Computed values

DFT-HSE06 run on tetragonal CrGeO4 (space group P-421m) finished: magnetic moment = 0.3 μB/atom
DFT-r2SCAN run on AgCuPS4 (space group I-4), +0.75% biaxial strain in the (001) plane finished: energy relative to the unstrained cell = 0.223 meV/atom, mean in-plane stress, positive in tension = 0.265 GPa
HSE12 run on Cr2FePt9 (space group P4/mmm) finished: volume = 15 Å³/atom
DFT-r2SCAN run on Y3Cu4Ge4 (space group Immm) finished: density of states within about 0.4 eV of the Fermi level = 0.218 states/eV per atom, shear modulus (Hill average) = 73.52 GPa, Young's modulus (Hill average) = 179.3 GPa, Poisson's ratio (Hill average) = 0.219, longitudinal speed of sound in a polycrystal = 5.404 km/s, transverse speed of sound in a polycrystal = 3.240 km/s
HISS run on orthorhombic TaWMo4CuIr (space group Pmm2), +3% equibiaxial strain in (010) finished: volume = 16 Å³/atom
PET-MAD-S 1.6+D3(BJ) (machine-learned potential) run on SiCl3 (space group R-3), -0.8% biaxial strain in the (0001) plane finished: energy relative to the unstrained cell = 0.225 meV/atom, mean in-plane stress, positive in tension = -0.166 GPa
WC run on Mn2AlGa (space group P4/mmm) finished: magnetic moment = 1.2 μB/atom
DFT-r2SCAN run on rhombohedral In4Al3P6As (space group R3m) finished: electron effective mass = 0.39 m_e
DFT-PBEsol run on cubic Cs2TlAlCl6 (space group Fm-3m), +1.5% equibiaxial strain in (111), other strain components zero finished: calculated band gap = 3.7 eV
PET-OMat-S (machine-learned potential) run on tetragonal Ta2RuGe2 (space group P4/mbm), at the lattice parameters of Hf2RuGe2 finished: shear modulus (Hill average) = 67.30 GPa, Young's modulus (Hill average) = 173.6 GPa, elastic constant C11 = 250.7 GPa, elastic constant C12 = 86.92 GPa, elastic constant C13 = 103.9 GPa, elastic constant C33 = 167.0 GPa
DFT (LDA) run on tetragonal MnInAl2 (space group I4/mmm) finished: magnetocrystalline anisotropy per volume (positive for an easy axis) = 0.970 MJ/m³, orbital moment of the most magnetic element = 0.038 μB, Poisson's ratio (Hill average) = 0.319, longitudinal speed of sound in a polycrystal = 5.313 km/s, transverse speed of sound in a polycrystal = 2.740 km/s, elastic Debye temperature = 370.0 K
PET-OMat-S (machine-learned potential) run on trigonal W2VSnSe8 (space group P3m1) (remark: doubtful: it includes the strain energy of another functional's geometry) finished: formation energy = -0.3 eV/atom
DFT-PBEsol run on tetragonal CrTaF6 (space group P4/mmm), P4/mmm atomic arrangement with 67% mixed pairs finished: volume = 17 Å³/atom
r2SCAN+D3(BJ) run on triclinic C4H5BrN2O (space group P-1), 2 GPa (remark: doubtful) finished: electron effective mass = 2.54 m_e
DFT-PBEsol run on tetragonal Ti2FeNi9 (space group P4/mmm) finished: density of states within about 0.4 eV of the Fermi level = 0.596 states/eV per atom, spin polarisation near the Fermi level = -22.06 %, shear modulus (Hill average) = 108.8 GPa, Young's modulus (Hill average) = 279.8 GPa, elastic constant C11 = 314.7 GPa, elastic constant C12 = 165.1 GPa
rev-vdW-DF2 run on tetragonal Sn5Ge3O8 (space group P4mm), -1.2% equibiaxial strain in (001) finished: volume = 16 Å³/atom